## cubic Hf3N4 (I-43d, #220), Sb_Hf defect, 1/12 substitution
PBEsol results
substitution energy: 7.1 eV

## tetragonal Sr2MnCu3As4 (P-4m2, #115), Sb_As defect (site 2 of 3), 1/16 substitution
r2SCAN results
remark: not the ground state
substitution energy: 0.6 eV

## NbTe5 (Cmcm), Hf substituting for Nb, 1 in 6
TM results
remark: doubtful: it includes the strain energy of another functional's geometry
substitution energy: -1.2 eV

## CsKO2 (C2/c), Sr substituting for K, 1 in 8
PBEsol results
substitution energy: -0.5 eV

## tetragonal IrCoGa2 (P4/mmm, #123), Rh_Co defect, 1/8 substitution
r2SCAN results
remark: doubtful
substitution energy: -1.0 eV

## cubic Co8N (Fm-3m, #225), O_N defect, 1/4 substitution
r²SCAN+rVV10 results
remark: doubtful: it includes the strain energy of another functional's geometry
substitution energy: -1.2 eV

## 2H beta-CuCNS, Bi_S defect, 1/8 substitution
HSE06 results
remark: doubtful: it includes the strain energy of another functional's geometry
substitution energy: 2.5 eV

## Mo4S5Se2Te, Sb_Se defect (site 2 of 2) in a sheet, 1/8 substitution
PBEsol results
substitution energy: 2.0 eV

## CaBi2TiO6 (R3), Sn substituting for Bi (3-fold site), 1 in 6
r2SCAN results
substitution energy: 0.5 eV

## SbSeO, Pb_Sb defect in a sheet, 1/10 substitution
r2SCAN results
remark: doubtful: it includes the strain energy of another functional's geometry
substitution energy: -0.1 eV

## M-GdTaO4, La_Ta defect, 1/4 substitution
HSE06 results
remark: doubtful: it includes the strain energy of another functional's geometry
substitution energy: 4.8 eV

## tetragonal Pd6CuSn2 (P4_2/mnm, #136), In_Pd defect (13-fold site), 1/24 substitution
MACE-MPA-0 (machine-learned potential) results
substitution energy: 0.7 eV

## PtCu6 (R-3m), Au substituting for Pt, 1 in 4
PBEsol results
substitution energy: 0.4 eV

## HfTiS3Se (Cm), Te substituting for S (site 6 of 6), 1 in 18
rVV10 results
substitution energy: 1.3 eV

## monoclinic GaAl7P3As5 (Pm, #6), Ge_Al defect (site 6 of 7), 1/14 substitution
PBEsol results
substitution energy: 1.7 eV

## trigonal TaWMoN3 (P3, #143), Sb_Mo defect, 1/6 substitution
r2SCAN results
remark: doubtful
substitution energy: 3.6 eV

## triclinic Tl2GeSe3 (P-1, #2), S_Se defect (site 2 of 3), 1/18 substitution
HSE06 results
substitution energy: 0.0 eV

## rhombohedral Ti2NbMo3N6 (R3, #146), As_N defect (site 1 of 2), 1/24 substitution
r2SCAN results
substitution energy: 4.5 eV

## B2 VRu, Rh_V defect, 1/16 substitution
r2SCAN results
substitution energy: -0.2 eV

## hexagonal FePd3 (P6_3/mmc, #194), Co_Fe defect, 1/6 substitution
r2SCAN results
substitution energy: 0.7 eV

## NiAs-type TiSe (P6_3/mmc, #194), W_Ti defect, 1/18 substitution
PET-MAD-S 1.6 (machine-learned potential) results
substitution energy: 3.3 eV

## Ta3Mo5 (P4/mmm), W substituting for Mo (next to 2 Mo and 6 Ta), 1 in 20
BEEF-vdW results
remark: doubtful: it includes the strain energy of another functional's geometry
substitution energy: 0.1 eV

## monoclinic Sr2Ni2As2N (C2/m, #12), Sn_As defect, 1/8 substitution
MACE-MPA-0 (machine-learned potential) results
substitution energy: 0.7 eV

## monoclinic CrGaF4 (C2/c, #15), Zn_Ga defect, 1/6 substitution
r²SCAN+rVV10 results
remark: doubtful: it includes the strain energy of another functional's geometry
substitution energy: 0.9 eV